Computed values

compound & case & functional & remark & result \\
\hline
aminated (001) facet of monoclinic HfO2 with bridge sites occupied by NH2 at 3.8 groups/nm² and OH at 3.8 groups/nm² & reaction C4H9S* → C4H8 + S* + H* at a full inhibitor layer of butanethiol (bound by BuSH + NH2* → C4H9S* + NH3; 3.8 per nm²), 1.06 nm² supercell & transition-state theory on HSE06-D3(BJ)//r2SCAN+rVV10 & r2SCAN+rVV10 missed its lab check on layers' densities and losses; a higher saddle may lie on the way; other bonds change too; the slab has a lower form; with estimated vibrations & log₁₀ of the net reaction rate per surface site (s⁻¹) at 150 °C, side reactions ignored -22.4; log₁₀ of the net reaction rate per surface site (s⁻¹) at 250 °C, side reactions ignored -15.5; log₁₀ of the net reaction rate per surface site (s⁻¹) at 350 °C, side reactions ignored -10.8; log₁₀ of the net reaction rate per surface site (s⁻¹) at 450 °C, side reactions ignored -7.4 \\
clean (110) surface of tungsten & reaction Hf(OiPr)4 → Hf(OiPr)3* + OiPr* (Hf(OiPr)4 = tetraisopropoxohafnium) at a full inhibitor layer of aniline (bound by aniline → C6H6N* + ½ H2; 2.7 per nm²), less one molecule per cell,, lateral cell area 1.48 nm², under 10 Pa of gas & transition-state theory on optB88-vdW//r2SCAN+rVV10 & not checked against measurements; a lower path may exist; an unconfirmed saddle; the product can fall back, so it assumes a further step that takes 1 s; with estimated vibrations & log₁₀ of the net reaction rate per surface site (s⁻¹) at 150 °C, side reactions ignored -3.4; log₁₀ of the net reaction rate per surface site (s⁻¹) at 250 °C, side reactions ignored -6.4; log₁₀ of the net reaction rate per surface site (s⁻¹) at 350 °C, side reactions ignored -8.3 \\
amorphous SiO2 surface bearing 4.1 OH groups per nm² & reaction CoCp(CO)2 → Co(C5H5)(CO)* + CO (CoCp(CO)2 = dicarbonyl(cyclopentadienyl)cobalt) at a full inhibitor layer of acetic acid (bound by AcOH + OH* → C2H3O2* + H2O; 3.4 per nm²), lateral cell area 1.45 nm², under 10 Pa of gas & transition-state theory on r2SCAN+rVV10 & not checked against measurements; from a constrained structure, not a true saddle; one patch of a glass that a learned potential made; the slab has a lower form; with estimated vibrations & log₁₀ of the net reaction rate per surface site (s⁻¹) at 150 °C, side reactions ignored -21.5; log₁₀ of the net reaction rate per surface site (s⁻¹) at 250 °C, side reactions ignored -17.4; log₁₀ of the net reaction rate per surface site (s⁻¹) at 350 °C, side reactions ignored -14.6 \\
clean (0001) surface of ruthenium & reaction Ru(tmm)(CO)3 → Ru(tmm)(CO)2* + CO* (Ru(tmm)(CO)3 = tricarbonyl(trimethylenemethane)ruthenium) at a full inhibitor layer of (tert-butyl)(dimethylamino)dimethylsilane (bound by SiMe2(tBu)(NMe2) → SiC8H20N* + ½ H2; 1.9 per nm²), lateral cell area 1.57 nm², under 10 Pa of gas & transition-state theory on r2SCAN+rVV10 & not checked against measurements; from a constrained structure, not a true saddle; the inhibitors move aside, over an unknown barrier; the rate leaves out the wait in a deeper state, so may be far too fast; the top may be a constrained point on the way into the layer; with estimated vibrations & log₁₀ of the net reaction rate per surface site (s⁻¹) at 150 °C, side reactions ignored -12.6; log₁₀ of the net reaction rate per surface site (s⁻¹) at 250 °C, side reactions ignored -10.5; log₁₀ of the net reaction rate per surface site (s⁻¹) at 350 °C, side reactions ignored -9.1 \\
TiN(111), with a full layer of O in the places of the next N, and H on one O in three & reaction CoCp(CO)2 → Co(C5H5)(CO)* + CO (CoCp(CO)2 = dicarbonyl(cyclopentadienyl)cobalt), 0.93 nm² cell, gas at 10 Pa & transition-state theory on optB88-vdW//r2SCAN+rVV10 & r2SCAN+rVV10 missed its lab check on sticking probabilities; a lower path may exist; a structure isn't fully relaxed; with estimated vibrations & log₁₀ of the net reaction rate per surface site (s⁻¹) at 150 °C, side reactions ignored -10.9; log₁₀ of the net reaction rate per surface site (s⁻¹) at 250 °C, side reactions ignored -9.0; log₁₀ of the net reaction rate per surface site (s⁻¹) at 350 °C, side reactions ignored -7.6; log₁₀ of the net reaction rate per surface site (s⁻¹) at 450 °C, side reactions ignored -6.6 \\
bare Cu(100) & reaction RuO4 → RuO3* + O*, 1.01 nm² cell, gas at 10 Pa & transition-state theory on rev-vdW-DF2//r2SCAN+rVV10 & this method missed its lab check on sticking probabilities; a higher saddle may lie on the way; the path was followed in a higher electronic state & log₁₀ of the net reaction rate per surface site (s⁻¹) at 150 °C, side reactions ignored 4.3; log₁₀ of the net reaction rate per surface site (s⁻¹) at 250 °C, side reactions ignored 4.2; log₁₀ of the net reaction rate per surface site (s⁻¹) at 350 °C, side reactions ignored 3.9; log₁₀ of the net reaction rate per surface site (s⁻¹) at 450 °C, side reactions ignored 3.5 \\